crystal, system, theory, remark, energy with respect to the mean of the two adjacent charge states (positive means this state is never stable) [eV]
InGaZnO4 in a low-density amorphous state at 5.24 g/cm³, "O vacancy (charge +1; the missing O was bonded to 2 In and 1 Zn; nearest metals In at 2.0 Å, In at 2.0 Å, Zn at 2.2 Å, Zn at 3.1 Å and Ga at 3.1 Å)", DFT-HSE06, not checked against measurements; a learned potential made the glass, 0.74